DFT results

- cubic SnCuLi2 (space group F-43m, No. 216): r²SCAN ε2^inter(3 eV) 7.2, ε2^inter(5 eV) 6.2
- tetragonal AgK2Br4 (space group P4/mmm, No. 123): r2SCAN+rVV10 effective mass of electrons 1.40 m_e